Formula  Symmetry  Case  Functional  Formation energy from the elements [eV per atom]  experiment
Zr9N10  P63/mmc  -  r²SCAN  -1.84  -
PbLa7GaAl7O24  R3  -  r²SCANh  -3.36  -
rhombohedral Ga₃N₇O₁₉  R3  -  r²SCAN  -0.57  -
triclinic Ba₁₂MoP₁₁Sn₃Zn  P1  -  r²SCAN+rVV10  -0.95  -
K3LaIrO6  R-3c  -  PBEsol  -1.74  -
tetragonal Ba₄Li₂O₁₂Si₄Te  I4̄2m  -  r²SCAN  -2.98  -
monoclinic As₈CoOs₃  C2/m  -  r²SCAN  -0.26  -
tetragonal Bi₁₅O₈Se₁₆Tc  P4mm  -  r²SCAN+rVV10  -0.70  -
monoclinic Cs₂NiS₂Te  P2₁/m  -  r²SCAN+rVV10  -0.85  -
triclinic As₁₁Bi₅O₂₃  P1  -  r²SCAN+rVV10  -1.31  -
NbSbO5  Cc  -  PBEsol  -2.02  -
orthorhombic BiCa₃Cu₃P₂  Cmcm  no spin  r²SCANh  -0.86  -
orthorhombic Au₄NiPd₄Ta  Cmmm  -  r²SCAN  -0.25  -
cubic O₄Ru  I4̄3m  -  PBEsol  -0.68  O4Ru (monoclinic, C2/c): formation enthalpy -240 kJ/mol (298 K)
MoSi2P4  R3m  -  r²SCAN  -0.36  -
SrC2  Pa-3  -  r²SCAN  -0.10  SrC2 (tetragonal, I4/mmm): formation enthalpy -84.5 kJ/mol (298 K)
Ac3AsS2  I4/mmm  -  r²SCAN  -2.14  -
tetragonal Al₂BaIn₂  I4/mmm  -  r²SCAN+rVV10  -0.40  -
CaCdGe2N4  I-4  -  r²SCAN+rVV10  -0.50  -
cubic AuTa₂W  Fm3̄m  -  r²SCAN  0.10  -
Cd6Te5S  P-421m  -  r²SCAN+rVV10  -0.55  -
tetragonal Nd₂O₄TeTh  P4/mmm  -  HSE06  -3.41  -
Sn7Nb12O44  P-1  -  r²SCAN  -2.52  -
monoclinic Ir₂₂Nb₇Zn₇  C2/m  -  r²SCAN  -0.52  -
rhombohedral C₄Cs₆Pd₃  R3̄  -  r²SCAN  0.01  -
triclinic BaHf₃O₂₄V₈  P1̄  -  HSE06  -2.85  -
orthorhombic Co₄NiPt₄  Cmcm  -  r²SCAN  -0.06  -
cubic Co₂OTi₃V  Fd3̄m  -  PBEsol  -1.08  -
hexagonal C₃HfW₂  P6₃/mmc  -  r²SCAN  -0.44  -
hexagonal CN₃Ta₄  P6₃/mmc  -  r²SCAN  -1.14  -
rhombohedral As₂Ge₃Te₆  R3m  -  rev-vdW-DF2  -0.06  -
L10 IrNb  -  -  r²SCAN  -0.59  -